DFT results

crystal	case	method	remark	result
unpassivated silicon (100) in the p(2×2) tilted-dimer structure	C atom (in C2H6ClSi; bonded to 3 H and Si; one of 2 alike) of reacted SiMe2Cl2 (split into C2H6ClSi (on Si) and Cl (on Si)), coverage 0.85 × 10¹⁴ cm⁻²	r²SCAN+rVV10	other products may be lower	C–H bond length 1.09 Å; C–Si bond length 1.86 Å; height z (z = 0 at the top heavy atom of the adsorbate-free surface) 2.8 Å
α-quartz SiO2(0001) surface at a geminal hydroxyl coverage of 9.7 nm⁻²	C atom (bonded to 3 H and Ga; one of 3 alike) of intact adsorbed GaMe3, coverage 0.70 × 10¹⁴ cm⁻²	r²SCAN+rVV10	-	C–H bond length 1.09 Å; C–Ga bond length 1.98 Å; height z (z = 0 at the top heavy atom of the adsorbate-free surface) 2.0 Å
clean (010) face of orthorhombic NiSi (Pnma, shortest axis b)	C atom (bonded to H, 2 C and Co; one of 2 alike) of intact adsorbed CoCp(CO)2, coverage 0.89 × 10¹⁴ cm⁻²	r²SCAN+rVV10	the thin slab distorts; the surface is metastable, as it has a lower form; partly dissociated, with a bond stretched by over 18%; a bond of the surface opens	C–H bond length 1.08 Å; C-C bond length (min) 1.42 Å; longest C-C bond distance 1.51 Å; C–Co bond length 2.04 Å; height z (z = 0 at the top heavy atom of the adsorbate-free surface) 2.6 Å
am-Al2O3 with a surface OH concentration of 7.2 per nm²	C atom (in C2H4O; bonded to 3 H and C) of reacted MeCHO (bonded to the surface, from which H2O came loose), coverage 0.90 × 10¹⁴ cm⁻²	r²SCAN+rVV10	one small patch, and a learned potential made the glass; the surface is metastable, as it has a lower form; other products may be lower	C–H bond length 1.09 Å; interatomic distance between bonded C atoms 1.51 Å; height z (z = 0 at the top heavy atom of the adsorbate-free surface) -0.1 Å
bare Ru(0001) surface	C atom (bonded to H, 2 C and Ru; one of 5 alike) of intact adsorbed Ru(EtCp)2, coverage 0.99 × 10¹⁴ cm⁻²	r²SCAN+rVV10	at best metastable, as a reacted form is lower	C–H bond length 1.08 Å; interatomic distance between bonded C atoms 1.43 Å; C–Ru bond length 2.17 Å; height z (z = 0 at the top heavy atom of the adsorbate-free surface) 5.7 Å
hydroxylated (-111) surface of monoclinic HfO2 with 2.3 terminal and 2.3 bridging OH groups per nm²	C atom (in C10H10ClHf; bonded to H, 2 C and Hf; one of 10 alike) of the adsorbed product of the step O-H* + HfCp2Cl2 → O-Hf(C5H5)2Cl* + HCl, coverage 0.76 × 10¹⁴ cm⁻²	r²SCAN+rVV10	the product may have lower forms	C–H bond length 1.08 Å; C-C bond length (min) 1.40 Å; longest C-C bond distance 1.42 Å; C–Hf bond length 2.53 Å; height z (z = 0 at the top heavy atom of the adsorbate-free surface) 3.2 Å
gaseous bis(ethylcyclopentadienyl)magnesium (Mg(EtCp)2)	C atom (bonded to H, 2 C and Mg; C-C 1.42 Å, C-Mg 2.31 Å; one of 4 alike), free gas-phase molecule	r²SCAN+rVV10	-	C–H bond length 1.08 Å
p(2×2)-O/Ir(111) (0.25 ML, fcc hollow)	C atom (in CH3; bonded to 3 H, and to O of the surface) of reacted AlMe2(OiPr) (split into C4H10AlO (on Ir and O) and CH3 (on O)), coverage 0.98 × 10¹⁴ cm⁻²	r²SCAN+rVV10	other products may be lower	C–H bond length 1.09 Å; C–O bond length to the surface 1.42 Å; height z (z = 0 at the top heavy atom of the adsorbate-free surface) 1.7 Å
Mo(110) with one threefold-site O atom per two top-layer Mo atoms (2×1 periodicity)	C atom (bonded to 2 H, C and Al; C-C 1.53 Å, C-Al 1.97 Å) of intact adsorbed AlEt3, coverage 0.89 × 10¹⁴ cm⁻²	r²SCAN+rVV10	at best metastable, as a reacted form is lower	C–H bond length 1.10 Å; height z (z = 0 at the top heavy atom of the adsorbate-free surface) 3.0 Å
gaseous 1-ethylcyclopentadiene (EtCpH)	C atom (bonded to H and 2 C; C-C 1.35 to 1.50 Å), free gas-phase molecule	r²SCAN+rVV10	-	C–H bond length 1.08 Å
unpassivated germanium (100) in the p(2×2) tilted-dimer structure	C atom (in CH3; bonded to 3 H, and to Ge of the surface) of reacted AlMe2Cl (split into CH3AlCl (on Ge) and CH3 (on Ge)), coverage 0.78 × 10¹⁴ cm⁻²	r²SCAN+rVV10	other products may be lower	C–H bond length 1.09 Å; C–Ge bond length to the surface 1.96 Å; height z (z = 0 at the top heavy atom of the adsorbate-free surface) 1.4 Å
gaseous tetraethylgermane (GeEt4)	C atom (bonded to 3 H and C; one of 4 alike), isolated molecule	r²SCAN+rVV10	-	C–H bond length 1.09 Å; interatomic distance between bonded C atoms 1.53 Å
clean a-InGaZnO4 slab	C atom (in C5HF6O2; bonded to H and 2 C) of reacted hexafluoroacetylacetone (enol) (split into C5HF6O2 (on In and Zn) and H (on O)), coverage 0.86 × 10¹⁴ cm⁻²	r²SCAN+rVV10	one small patch, and a learned potential made the glass; other products may be lower	C–H bond length 1.08 Å; C-C bond length (min) 1.41 Å; longest C-C bond distance 1.42 Å; height z (z = 0 at the top heavy atom of the adsorbate-free surface) 0.9 Å
gaseous bis(acetylacetonato)palladium (Pd(acac)2)	C atom (bonded to H and 2 C; one of 2 alike), free gas-phase molecule	r²SCAN+rVV10	-	C–H bond length 1.08 Å; interatomic distance between bonded C atoms 1.40 Å
gaseous (1,5-cyclooctadiene)dimethylplatinum (PtMe2(cod))	C atom (bonded to H, 2 C and Pt; one of 4 alike), free gas-phase molecule	r²SCAN+rVV10	-	C–H bond length 1.09 Å; C-C bond length (min) 1.39 Å; longest C-C bond distance 1.51 Å; C–Pt bond length 2.23 Å
Si0.5Ge0.5(100)-(2×1), with one H on each dimer atom	C atom (in CH3; bonded to 3 H, and to Si of the surface) of reacted CH2 (turned into CH3 (with H from the slab, on Si)), coverage 0.82 per nm²	r²SCAN+rVV10	one random arrangement of the alloy; other products may be lower	C–H bond length 1.09 Å; C–Si bond length to the surface 1.88 Å; height z (z = 0 at the top heavy atom of the adsorbate-free surface) 1.8 Å